| Compound | Space group | System | Method | Remark | Result |
|---|---|---|---|---|---|
| cleavage of hydrogen from surface-bound NH2, with NH and H both staying adsorbed, on NbSi2(10-12) terminated by silicon | - | - | harmonic transition-state theory on optB88-vdW//rev-vdW-DF2 | the same calculation in rev-vdW-DF2 missed its lab check on barriers; the surface itself rearranges | decadic logarithm of the forward rate coefficient in s⁻¹ at 200 °C 1.3; decadic logarithm of the forward rate coefficient in s⁻¹ at 300 °C 3.4; decadic logarithm of the forward rate coefficient in s⁻¹ at 400 °C 4.8; log10 of the reverse rate constant in s⁻¹ at 300 °C, per site at unit coverages 0.0 |
| N2 as a molecular interstitial in an amorphous oxide with cation composition In:Ga = 1:1 | - | mean over sites beside voids, Fermi level at the conduction band minimum, against N2 gas | DD-PBE0 | a learned potential made the glass; not checked against measurements; without dispersion | defect formation energy, q = 0 1.47 eV |
| near-interfacial H_i defect in the a-HfO2/single-layer MoS2 heterostructure | - | 0.3 Å into the monolayer MoS2 from interface 1, bonded to 1 O at charge +1, bonded to 1 Hf at charge -1 | HSE06+D3(BJ) | one site in one model; one charge is only metastable; this method missed its lab check | E(+1/0) − E_v, 1L-MoS2 4.04 eV; transition level below conduction band of monolayer MoS2 (+1/0) -1.92 eV; (+1/0) charge transition level above the VBM of amorphous HfO2 4.85 eV; separation between the amorphous HfO2 conduction-band edge and the +1/0 trap level, E_C − E_t 0.70 eV |
| isolated neutral H–Ar diatomic system | - | lowest electronic state found, relative to the separate atoms | scalar-relativistic ωB97M-V | not checked against measurements | V(r = 0.05 Å) 3727.2 eV; V(r = 0.07 Å) 2391.1 eV; V(r = 0.1 Å) 1433.5 eV; V(r = 0.125 Å) 1014.1 eV; V(r = 0.15 Å) 753.6 eV; V(r = 0.2 Å) 463.2 eV |
| SiCl* dissociation to Cl* and Si* on the Ni(111) surface | - | - | harmonic transition-state theory on rev-vdW-DF2 | this method missed its lab check on barriers | decadic logarithm of the forward rate coefficient in s⁻¹ at 200 °C 5.9; decadic logarithm of the forward rate coefficient in s⁻¹ at 300 °C 7.1; decadic logarithm of the forward rate coefficient in s⁻¹ at 400 °C 7.9; log10 of the reverse rate constant in s⁻¹ at 300 °C, per site at unit coverages 7.7 |
| Al3Ti | I4/mmm, No. 139 | Ti on the Al site (Ti_Al), the 2b Al site, D022 structure | PBEsol + defect scattering theory | not checked against measurements | Tr(Δρ_0)/(3c) (c → 0) 7.63 μΩ cm per at.% |
| bare Si(100), with buckled dimers (p(2×2)) | - | surface Si atom (bonded to 3 Si, and to Al of the adsorbate; 0.2 Å below the adsorbate-free surface's top heavy atom) beside reacted AlMe2(OiPr) (split into C4H10AlO (on Si) and CH3 (on Si)), coverage 0.85 per nm² | HSE06 ΔSCF on r2SCAN+rVV10 geometries | its lab check passed, but had no case like this; other products may be lower | Si 2p3/2 XPS peak position on a binding-energy scale zeroed at the adsorbate-free surface's vacuum level and calibrated with one measured line 104.37 eV; Si 2p3/2 CLS relative to the substrate component 0.08 eV |
| gas-phase dissociative ionization e⁻ + APTES → Si(OEt)3 + NH2CH2CH2CH2⁺ (rearranged) + 2 e⁻ | - | parent molecule: (3-aminopropyl)triethoxysilane | B2GP-PLYP-D3(BJ)//ωB97X-D3(BJ) | not checked against measurements | thermochemical threshold E_th(0 K) 9.76 eV |
| the aqueous cleavage of the Si-O bond of Si(CH3)3-OSi(OH)3 (a cluster model of a silylated oxide or low-k film) by water (helped by acetic acid) | - | 3 further explicit waters, etchant at 1 mol/L, direct path with no adduct | LC-ωPBE-D3(BJ)/SMD//B3LYP-D4 | this method missed its lab check | Δ‡G at 25 °C (greatest increase from the reactants or any preceding local minimum) 89.8 kJ mol⁻¹; log10(k_Eyring/s⁻¹) per bond at 25 °C with 1 mol/L etchant -2.9 |
| rutile MgF2 | - | Mg-site Li (Li_Mg) | r2SCAN with HSE06 band edges + a polaron self-interaction correction | this method missed its lab check on levels | no-phonon line energy for electron trapping by the defect in charge state 0 6.58 eV; reorganization energy for electron capture by the q = 0 defect 2.09 eV; average vibrational quantum for electron capture by a centre of charge 0 52 meV; lower-bound estimate of the Huang–Rhys parameter S for electron trapping in charge state 0 40.2; classical barrier for electron capture by multiphonon emission at a center of charge 0 2.42 eV; emission FWHM at room temperature for electron capture in charge state 0 0.89 eV |
| 5-layer stack of WS2 in AbA CaC BcB AbA BaB stacking | - | sites lettered from the bottom, anions in capitals | DFT (LDA) | not checked against measurements | in-plane lattice parameter a constrained to the monolayer value 3.131 Å; electrostatic potential offset between vacuum plateaus (top minus bottom) 237.4 mV; out-of-plane 2D polarization (positive upward) 2.102 pC/m |
| reactant complex of the gas-phase ligand exchange Nb((CH3)3CN)(N(CH3)2)3 + BH3 → NbH((CH3)3CN)(N(CH3)2)2 + BH2N(CH3)2 | - | singlet | ωB97X-D3(BJ) | - | relative entropy at 298 K and 1 bar (vs. separated reactants) -162.3 J/(mol K); length of the additional Nb-B bond between the two reactants 2.54 Å; Mayer bond order of the extra niobium–boron bond connecting the two reactant fragments 0.18; length of the additional N-B bond between the two reactants 1.56 Å; Mayer bond order of the extra nitrogen–boron bond connecting the two reactant fragments 0.65; total Hirshfeld charge of the reactant 1 fragment 0.35 e |
| clean ruthenium (0001) surface | - | (2,4-dimethylpentadienyl)(ethylcyclopentadienyl)ruthenium adsorbed on a full inhibitor layer of bis(dimethylamino)dimethylsilane (bound by SiMe2(NMe2)2 → SiC6H17N2* + ½ H2; 1.9 per nm²), less one molecule per cell,, 1.57 nm² cell | rev-vdW-DF2//r2SCAN+rVV10 | not checked against measurements | non-dissociative adsorption energy (negative if bound) -1.08 eV |
| C at an interstitial site near the interface between (1-100)-oriented 4H-SiC and its SiO2 overlayer | - | 0.9 Å into the 4H-SiC from interface 1, bonded to 3 C at charge +2, bonded to 3 C + 1 Si at charge -4 | hybrid DFT (HSE06) | one site in one model; a metastable level; includes a wider rearrangement of the stack; the defect moves or rebonds away from this site; not converged with the cell's size; an unsure charge correction; this method missed its lab check | thermodynamic charge-state transition energy (-1/-2) measured from the valence band top of 4H-SiC 1.48 eV; E_C − ε(-1/-2) of 4H-SiC 1.66 eV; (-1/-2) charge transition level above the VBM of amorphous SiO2 3.63 eV; separation between the amorphous SiO2 conduction-band edge and the -1/-2 trap level, E_C − E_t 3.84 eV |
| tetragonal (P42/nmc) Hf0.5Zr0.5O2 with Mg on 3.12% of the cation sites and compensating vacancies on 1.56% of the O sites | - | clamped to the polar phase's (111) plane at -3% biaxial strain, in its own lowest orientation, one quasi-random Zr16Hf15MgO63 cell | DFT (LDA) | not checked against measurements; the tetragonal cell is distorted, and is tetragonal only on average | mean electronic dielectric constant 5.22 |
| nitrogen substituting for oxygen in amorphous indium zinc oxide with In:Zn = 1:5 | - | at an O site originally bonded to Zn at 2.08 Å, Zn at 2.08 Å, In at 2.20 Å, In at 2.31 Å | HSE06 (relaxed in HSE06) | a learned potential made the glass; not checked against measurements, and a related check on crystals missed; one site in one model | correlation energy U -0.26 eV |